WC predicts that the (100) surface of KNi2Se2 (I4/mmm) (5.8 Å film) has a work function φ of 3.58 eV.

GGA-PBE gives D03 Fe3Si (110) (film thickness 7.9 Å) a work function φ of 4.74 eV.